{"compound": "HgO", "space_group": "P3221", "method": "r2SCAN+SOC", "undoped Seebeck coefficient (a, 900 K) [μV/K]": -309, "undoped Seebeck coefficient (c, 900 K) [μV/K]": -510}